Compound & Case & Theory & Shortest bond length from Cu to the ligand's carboxyl O [Å] & Longest bond length from Cu to the ligand's carboxyl O [Å] \\
\hline
Cu(C$_2$H$_3$O$_2$)$_3$²⁻ (aq) & distorted T-shaped, singlet, ligand bound by 3 carboxyl O; ligand, in any protonation state: acetate & B3LYP-D4/C-PCM with no outer waters & 1.939 & 2.281 \\